With PET-MAD-S 1.6 (machine-learned potential), we obtain for L12 LaPd₃ (Pm3̄m) a lowest zone-centre optic mode frequency (negative when imaginary) of 94.63 cm⁻¹.
With PBEsol, we obtain for MgGeNAs (P3m1) a lowest zone-centre optic mode frequency (negative when imaginary) of 123.6 cm⁻¹.
With GFN1-xTB (tight binding), we obtain for ordered Ge₀.₂₅Si₀.₇₅ (P6̄m2) (-0.75% (112̄0) biaxial strain) a lowest zone-centre optic mode frequency (negative when imaginary) of 60.69 cm⁻¹.
With PBE, we obtain for Na2Pt (P63/mmc) (+1% biaxial strain in the (10-10) plane) a lowest zone-centre optic mode frequency (negative when imaginary) of -27.66 cm⁻¹.